Simulation summary

Sc2LiAgSe4 [Ima2] by vdW-DF (remark: doubtful: it includes the strain energy of another functional's geometry) -> enthalpy of mixing ΔH_mix from the P-421m end members ScAgSe2 and ScLiSe2 -0.604 meV atom⁻¹